First-principles data

We ran DD-PBE0 on HSE06 geometries on O$_\text{C}$-Al$_\text{C}$ in cubic C (carbon) (Fd$\bar{3}$m) (net charge 0, electron spin 1/2, roughly Cs local symmetry) and found that its total spin-up minus spin-down population of the Al atoms is 0.01 electrons, its total spin-up minus spin-down population of the C atoms is 0.90 electrons and its total spin-up minus spin-down population of the O atoms is 0.09 electrons. We ran HSE06 on V$_\text{Ga}$-S$_\text{N}$ in GaN (gallium(III) nitride) (charge +1, spin 3/2, about C3v symmetry, nucleus: Ga with 4 N at 1.93 to 1.94 Å, 1.94 Å from the atom with the most spin, mean of 3 alike) (remark: the ground state is unsure; the isotropic part lacks core polarization) and found that its gallium-69 contact hyperfine constant is -32.6 MHz and its axial hyperfine coupling constant b of ⁶⁹Ga (with A∥ = a + 2b) is 1.29 MHz. We ran LAK on r2SCAN geometries on an O atom (bonded to 3 Ga; 3.80 Å from the defect) at interstitial H (charge -1; as a hydroxyl; nearest metals Zn at 2.3 Å, Ga at 2.4 Å, Zn at 2.9 Å, Ga at 2.9 Å and Ga at 3.1 Å) in amorphous Ga-Zn oxide (Ga:Zn = 2:1) (remark: such values missed their lab check; a learned potential made the glass; metals trap two of the electrons; includes a lasting rearrangement of the glass) and found that its NQCC C_Q for ¹⁷O is 5.60 MHz. When a Zn atom (with a share of the trapped electrons; neighbours O at 1.94 and 2.06 Å; nearest metal Zn at 2.43 Å; 2.04 Å from the defect) at interstitial H (charge -1; as a hydroxyl; nearest metals Zn at 2.0 Å, Zn at 2.3 Å, Zn at 2.5 Å, Zn at 2.5 Å and Zn at 2.8 Å) in amorphous InZnO_x (In/Zn = 1/5) is calculated with r²SCAN (remark: not checked against measurements; a learned potential made the glass; it may ionize in a larger cell; metals trap two of the electrons, and in HSE06 such forms are almost never as stable as charge +1; without the cell's charged background, about 0.2 eV higher per unit of positive charge; with the core hole its sign may differ), the initial-state ΔBE(Zn 1s) vs. the Zn mean in the defect-free film is 1.29 eV and the Zn 1s BE shift (initial state only, same atom, defective minus pristine) is 0.80 eV. When the clean Ag(111) surface after uptake of 20.8 O atoms/nm² (simulation cell with a 0.86 nm² cross-section parallel to the surface) is calculated with r2SCAN+rVV10 (remark: a rebuilt layer, which a real surface needn't reach; from a provisional projection; the slab may be too thin), the initial (pre-modification) average ICOHP of the surviving Ag–Ag back bonds of a lifted surface Ag that gains 2 O from the added atoms is -0.60 eV and the average back-bond ICOHP after modification (intact bonds to Ag only, lifted surface Ag coordinated to 2 added O) is -0.30 eV. We ran r²SCAN on an ordered alloy formed by replacing 1 out of every 16 Si atoms with Se in Si (elemental silicon) (Fd$\bar{3}$m) (Si$_{15}$Se (R3m), uncharged cell, pure shear stress on (111) along [11$\bar{2}$], other stresses zero) (remark: the structure may change to another form before the highest stress; the cell distorts with no load, and only one orientation of that was followed; a metastable form, as the cell has a lower one with no load) and found that its strain energy at 12.2% shear strain is 29.7 meV atom⁻¹, its strain energy at 15.8% shear strain is 46.5 meV atom⁻¹, its strain energy at 19.2% shear strain is 67.0 meV atom⁻¹, its strain energy at 22.8% shear strain is 91.0 meV atom⁻¹, its strain energy at 26.2% shear strain is 118.3 meV atom⁻¹ and its strain energy at 29.8% shear strain is 148.9 meV atom⁻¹. We ran PBEsol on r2SCAN geometries on an extra Sn atom in amorphous Ru72B28 (relaxed from the largest voids, mean over sites) (remark: not checked against measurements; a learned potential made the glass; other atoms move most in some hops) and found that its E$_{sol}$ at the saddle point of the easiest hop, referenced to bulk Sn is 3.21 eV. When the reactant complex of the gas-phase oxidative addition Ru(chd)(CO)2 + H2S → RuH(chd)(SH)(CO)2 (singlet; chd: 1,3-cyclohexadiene) is calculated with r2SCAN-D4//ωB97X-D3(BJ) (remark: not checked against measurements), the ΔH(298 K) relative to separated reactants is -88.2 kJ/mol. We ran HSE06 on V_O near the interface of an amorphous Al$_2$O$_3$ layer on bixbyite In$_2$O$_3$(001) (3.0 Å from interface 1 in a-Al$_2$O$_3$, coordinated by 3 Al) (remark: one site in one model; one charge is only metastable; not converged with the cell's size; a lower structure may be missing; this method missed its lab check) and found that its +2/+1 transition level above the VBM of bixbyite In$_2$O$_3$ is 5.34 eV, its transition level below conduction band of bixbyite In2O3 (+2/+1) is -2.74 eV, its (+2/+1) charge transition level above the VBM of amorphous Al$_2$O$_3$ is 5.39 eV, its conduction band minimum of amorphous Al$_2$O$_3$ minus the (+2/+1) charge transition level is 0.04 eV, its +2/0 transition level above the VBM of bixbyite In$_2$O$_3$ is 4.07 eV and its transition level below conduction band of bixbyite In2O3 (+2/0) is -1.47 eV. We ran transition-state theory on RPBE//r2SCAN+rVV10 on the reaction N-H* + WF6 → N-WF5* + HF (first ligand exchange) on NH$_2$-covered α-cristobalite SiO$_2$(101) (coverage 4.9 nm⁻²) (calculated in a cell of 1.63 square nanometers) (remark: r2SCAN+rVV10 missed its lab check on barriers; the surface is metastable, as it has a lower form) and found that its log10 of the reaction rate per free site (s⁻¹) from the gas phase at 1 Torr and 100 °C is -14.8, its log10 of the reaction rate per free site (s⁻¹) from the gas phase at 1 Torr and 200 °C is -11.8, its log10 of the reaction rate per free site (s⁻¹) from the gas phase at 1 Torr and 300 °C is -9.8 and its log10 of the reaction rate per free site (s⁻¹) from the gas phase at 1 Torr and 400 °C is -8.3. When defect complex of Al_In and F near the interface of amorphous HfO$_2$ on amorphous In$_2$O$_3$ (in the amorphous In$_2$O$_3$, 3.0 Å away from interface 1) is calculated with HSE06 (remark: one site in one model; not checked against measurements), the binding energy (positive if bound) relative to interstitial F 5.8 Å into the amorphous In$_2$O$_3$, Fermi level at the VBM of amorphous In$_2$O$_3$ is 0.44 eV and the binding energy relative to interstitial F 5.8 Å into amorphous In$_2$O$_3$, bound positive, midgap Fermi level of amorphous In$_2$O$_3$ is 0.44 eV. When Bi$_\text{As}$ in InAs (indium(III) arsenide) (electrically neutral) is calculated with GGA-PBEsol, the separation between the bismuth atom and each of its 4 nearest indium atoms is 2.82 Å. When a single W adatom on Rh(111) under 1.5% of biaxial tension is calculated with GGA-PBEsol, the d(ad–Rh), shortest, most stable site is 2.28 Å, the adatom height at the lowest-energy site, relative to the outermost atom of the clean surface is 1.59 Å, the atoms-in-molecules (AIM) charge at the lowest-energy site is 0.75 e, the size of the adatom's Hirshfeld spin moment at its lowest-energy binding site is 0.00 Bohr magnetons and the ΔE(hcp − fcc) is -0.193 eV. When Zn$_\text{Ga}$-O$_\text{P}$ in GaP (gallium(III) phosphide) (minimum-energy configuration at every charge state) is calculated with DD-r2SCAN (remark: not checked against measurements), the algebraically smallest eigenvalue of P$_{ij}$, the elastic dipole tensor, in the 0 charge state (positive if the crystal expands) is -9.7 eV, the intermediate principal elastic dipole component, charge 0 (sign convention: positive = expansive) is -9.7 eV and the largest principal value of the elastic dipole tensor in charge state 0 (positive for lattice expansion) is -1.9 eV. When K on Mo's site in MoSi2 (I4/mmm) (rich limits set by the pure elements or spontaneous vacancies, ignoring other compounds) is calculated with optB86b-vdW on r2SCAN geometries (remark: not checked against measurements; may not be converged with the cell's size), the K impurity formation energy in the Mo-rich limit, referenced to bulk K is 7.99 eV and the K impurity formation energy in the Si-rich limit, referenced to bulk K is 6.61 eV. When a shorted capacitor of polar (Pca21) Hf0.5Zr0.5O2 (001) between Ti-ended TiN(111) electrodes (8 cation planes thick, ordered alloy, rock-salt TiN strained to fit the film, abrupt single-domain model, polarization counted from cubic fluorite, with 1 O added for each outermost cation at its top interface, polarized away from the top interface) is calculated with PBEsol on r2SCAN+rVV10 geometries (remark: the same calculation in HSE06 missed its lab check; the film became distorted at an interface), the n-type Schottky barrier with polarisation pointing towards the interface is 0.28 eV.